## BaO6RuSnSr (space group I-4, no. 82)
RPBE results
remark: doubtful: it includes the strain energy of another functional's geometry
heat of formation: -1.74 eV/atom

## Ba3In2O6 (space group I4/mmm, no. 139)
MACE-MPA-0+D3(BJ) (machine-learned potential) results
heat of formation: -2.37 eV/atom

## ordered PdGe0.5Si0.5 (space group Pmn21, no. 31)
DFT-PBEsol results
heat of formation: -0.57 eV/atom

## Cd2CsKN4Y2 (space group I-42m, no. 121)
DFT-PBE results
remark: doubtful: it includes the strain energy of another functional's geometry
heat of formation: -0.33 eV/atom

## S6SeSn4Te (space group Cm, no. 8)
PBE+D3(BJ) results
remark: doubtful: it includes the strain energy of another functional's geometry
heat of formation: -0.44 eV/atom

## Al3BN4, 2D sheet
revPBE results
heat of formation: -0.76 eV/atom

## ordered Hf0.5Ti0.5Si (space group P21/m, no. 11)
DFT-PBEsol results
heat of formation: -0.86 eV/atom

## Bi2SSb2SeTe4 (space group Cm, no. 8)
MACE-MPA-0+D3(BJ) (machine-learned potential) results
heat of formation: -0.25 eV/atom

## Hg2Pd3PtTe6 (space group C2/m, no. 12)
PW91 results
heat of formation: -0.27 eV/atom

## LiNaNbO6Ta (space group R3, no. 146)
DFT-PBEsol results
heat of formation: -2.64 eV/atom

## CaMnO6SrTi (space group Pmmm, no. 47)
WC results
remark: doubtful: it includes the strain energy of another functional's geometry
heat of formation: -2.77 eV/atom

## TiSn3Se8 (space group P2/m), sheet, 1 layer
PBE+D3(BJ) results
heat of formation: -0.40 eV/atom

## AlGa2SSe2, 2D sheet
DFT (LDA) results
heat of formation: -0.67 eV/atom

## Ga2InSb3 (space group P3m1, no. 156)
revPBE+D3 results
remark: doubtful: it includes the strain energy of another functional's geometry
heat of formation: -0.15 eV/atom

## rock-salt zinc monoxide
MACE-MPA-0 (machine-learned potential) results
heat of formation: -1.43 eV/atom
measured: ZnO (zincite, P63mc): formation enthalpy -348.28 kJ/mol (298 K)

## Ta4CP3 (space group Pm-3m)
PET-OMat-S (machine-learned potential) results
heat of formation: -0.24 eV/atom